Computed values

When a 2D sheet of MoPBr [#186] (2-layer) is calculated with PBE+D3(BJ), the average distance from each atom to its closest neighbor is 2.497 Å, the thickness d from the bottommost to the topmost atom is 9.656 Å and the average interlayer spacing is 6.235 Å.

We ran PBEsol on CoIrSi<sub>2</sub>(001) [#4] (slab thickness = 4.6 Å) and found that its average distance from each atom to its closest neighbor is 2.311 Å, its distance between the top and bottom atomic planes of the slab is 2.846 Å and its minimum interatomic distance is 2.266 Å.

We ran PBE on Ti<sub>5</sub>HfN<sub>6</sub>(100) [#12] (slab thickness = 6.5 Å) and found that its average distance from each atom to its closest neighbor is 2.095 Å, its distance between the top and bottom atomic planes of the slab is 4.500 Å and its minimum interatomic distance is 2.030 Å.

We ran r²SCAN on cubic CsO<sub>4</sub>Cl(001) [#216] (slab thickness = 16.2 Å) and found that its average distance from each atom to its closest neighbor is 1.757 Å, its distance between the top and bottom atomic planes of the slab is 13.58 Å and its minimum interatomic distance is 1.444 Å.

When ordered AlAs<sub>0.5</sub>Sb<sub>0.5</sub>(11-20) [#160] (slab thickness = 14.6 Å) is calculated with LDA, the average distance from each atom to its closest neighbor is 2.482 Å, the distance between the top and bottom atomic planes of the slab is 13.36 Å and the minimum interatomic distance is 2.408 Å.

We ran PBE+D3(BJ) on a 2D sheet of GaIn<sub>3</sub>Te<sub>2</sub>Se<sub>2</sub> [#8] (thickness 1 layer) and found that its average distance from each atom to its closest neighbor is 2.650 Å, its thickness d from the bottommost to the topmost atom is 5.702 Å, its unit-cell edge length a is 4.097 Å and its b lattice parameter is 7.073 Å.

We ran PBEsol on the (010) surface of HfTiGe2 [Amm2] (5.7 Å film) and found that its average distance from each atom to its closest neighbor is 2.663 Å, its distance between the top and bottom atomic planes of the slab is 4.115 Å and its minimum interatomic distance is 2.596 Å.

When a 2D sheet of NbSTe [#160] (2-layer) is calculated with PBE+D3(BJ), the average distance from each atom to its closest neighbor is 2.573 Å, the thickness d from the bottommost to the topmost atom is 9.759 Å and the average interlayer spacing is 6.374 Å.

When Cs<sub>2</sub>FI(11-20) [#166] (slab thickness = 4.8 Å) is calculated with PBE, the average distance from each atom to its closest neighbor is 3.061 Å, the distance between the top and bottom atomic planes of the slab is 3.376 Å and the minimum interatomic distance is 2.821 Å.

When NiPdSi<sub>2</sub>(100) [#31] (slab thickness = 5.1 Å) is calculated with PBE, the average distance from each atom to its closest neighbor is 2.301 Å, the distance between the top and bottom atomic planes of the slab is 3.433 Å and the minimum interatomic distance is 2.247 Å.

When the (10-10) surface of MoN [P63/mmc] (12.4 Å film) is calculated with PBE, the average distance from each atom to its closest neighbor is 2.133 Å, the distance between the top and bottom atomic planes of the slab is 11.33 Å and the minimum interatomic distance is 2.096 Å.

When InBP<sub>2</sub>(11-20) [#156] (slab thickness = 7.3 Å) is calculated with PBE, the average distance from each atom to its closest neighbor is 2.100 Å, the distance between the top and bottom atomic planes of the slab is 6.394 Å and the minimum interatomic distance is 1.909 Å.

We ran PBEsol on a (10-10)-cut slab of Sn<sub>2</sub>CdNi (about 7 Å thick, orientation given in the ordered crystal's axes, with germanium in place of the outermost tin) and found that its average distance from each atom to its closest neighbor is 2.490 Å, its thickness d from the bottommost to the topmost atom is 5.114 Å and its nearest-neighbour distance from a substitution site to the rest of the slab is 2.359 Å.

We ran PBE on TiGeSi(110) [#22] (slab thickness = 4.3 Å) and found that its average distance from each atom to its closest neighbor is 2.518 Å, its distance between the top and bottom atomic planes of the slab is 3.290 Å and its minimum interatomic distance is 2.505 Å.

When CrPtSb<sub>2</sub>(10-10) [#164] (slab thickness = 14.3 Å) is calculated with PBEsol, the average distance from each atom to its closest neighbor is 2.700 Å, the distance between the top and bottom atomic planes of the slab is 12.93 Å and the minimum interatomic distance is 2.664 Å.

When Mo<sub>2</sub>NbCN<sub>2</sub>(11-20) [#156] (slab thickness = 7.3 Å) is calculated with PBE, the average distance from each atom to its closest neighbor is 2.099 Å, the distance between the top and bottom atomic planes of the slab is 5.826 Å and the minimum interatomic distance is 2.007 Å.

When a sheet of InPN2 [P3m1] (1 layer) is calculated with PBE+D3(BJ), the average distance from each atom to its closest neighbor is 1.810 Å, the thickness d from the bottommost to the topmost atom is 3.764 Å and the unit-cell edge length a is 2.973 Å.

We ran PBE on AuMg<sub>5</sub>(10-10) [#155] (slab thickness = 6.2 Å) and found that its average distance from each atom to its closest neighbor is 2.775 Å, its distance between the top and bottom atomic planes of the slab is 5.321 Å and its minimum interatomic distance is 2.646 Å.

When Al<sub>9</sub>Pt<sub>2</sub>(001) [#14] (slab thickness = 8.8 Å) is calculated with PBEsol, the average distance from each atom to its closest neighbor is 2.515 Å, the distance between the top and bottom atomic planes of the slab is 8.497 Å and the minimum interatomic distance is 2.472 Å.

We ran PBEsol on CuLiClBr(11-20) [#156] (slab thickness = 9.7 Å) and found that its average distance from each atom to its closest neighbor is 2.304 Å, its distance between the top and bottom atomic planes of the slab is 8.120 Å and its minimum interatomic distance is 2.226 Å.

We ran PBEsol on rutile-type palladium(II) fluoride(001) (slab thickness = 6.9 Å) and found that its average distance from each atom to its closest neighbor is 2.023 Å, its distance between the top and bottom atomic planes of the slab is 4.986 Å and its minimum interatomic distance is 1.991 Å.

When a sheet of PbTiCl3I3 [P3] (1 layer) is calculated with PBE+D3(BJ), the average distance from each atom to its closest neighbor is 2.599 Å, the thickness d from the bottommost to the topmost atom is 3.021 Å and the unit-cell edge length a is 7.235 Å.

We ran PBEsol on WGeSi(110) [#107] (slab thickness = 11.5 Å) and found that its average distance from each atom to its closest neighbor is 2.554 Å, its distance between the top and bottom atomic planes of the slab is 9.559 Å and its minimum interatomic distance is 2.484 Å.

When BaSeS(010) [#9] (slab thickness = 7.4 Å) is calculated with PBE, the average distance from each atom to its closest neighbor is 2.581 Å, the distance between the top and bottom atomic planes of the slab is 5.665 Å and the minimum interatomic distance is 2.257 Å.

When PbSi<sub>2</sub>Ge<sub>3</sub>(010) [#44] (slab thickness = 12.2 Å) is calculated with PBEsol, the average distance from each atom to its closest neighbor is 2.470 Å, the distance between the top and bottom atomic planes of the slab is 11.50 Å and the minimum interatomic distance is 2.390 Å.

We ran PBEsol on a sheet of MgCdICl3 and found that its average distance from each atom to its closest neighbor is 2.589 Å, its thickness d from the bottommost to the topmost atom is 3.735 Å, its unit-cell edge length a is 7.547 Å, its b lattice parameter is 13.38 Å, its average nearest-neighbor distance around Cl (CN = 3) is 2.590 Å and its average nearest-neighbor distance around I (CN = 3) is 2.890 Å.

We ran PBEsol on Ga<sub>3</sub>PAsSb(11-20) [#156] (slab thickness = 8.1 Å) and found that its average distance from each atom to its closest neighbor is 2.424 Å, its distance between the top and bottom atomic planes of the slab is 7.216 Å and its minimum interatomic distance is 2.320 Å.

We ran PBE on ordered Ga<sub>0.5</sub>Al<sub>0.5</sub>N(11-20) [#156] (slab thickness = 7.9 Å) and found that its average distance from each atom to its closest neighbor is 1.871 Å, its distance between the top and bottom atomic planes of the slab is 6.462 Å and its minimum interatomic distance is 1.802 Å.

When AlNaGe(100) [#129] (slab thickness = 4.2 Å) is calculated with PBE, the average distance from each atom to its closest neighbor is 2.669 Å, the distance between the top and bottom atomic planes of the slab is 2.248 Å and the minimum interatomic distance is 2.523 Å.

We ran PBEsol on Al<sub>2</sub>GaPAs<sub>2</sub>(11-20) [#156] (slab thickness = 5.9 Å) and found that its average distance from each atom to its closest neighbor is 2.393 Å, its distance between the top and bottom atomic planes of the slab is 4.504 Å and its minimum interatomic distance is 2.321 Å.

We ran PBE on ordered Hg<sub>0.5</sub>Zn<sub>0.5</sub>Te(11-20) [#160] (slab thickness = 9.1 Å) and found that its average distance from each atom to its closest neighbor is 2.688 Å, its distance between the top and bottom atomic planes of the slab is 7.628 Å and its minimum interatomic distance is 2.630 Å.

We ran PBEsol on Ru<sub>3</sub>Sb(111) [#221] (slab thickness = 4.5 Å) and found that its average distance from each atom to its closest neighbor is 2.600 Å, its distance between the top and bottom atomic planes of the slab is 2.767 Å and its minimum interatomic distance is 2.536 Å.